{"compound": "MoRe2Se4", "space_group": "P1, No. 1", "method": "r²SCAN", "longest Mo bond length in the first coordination shell [angstrom]": 2.682}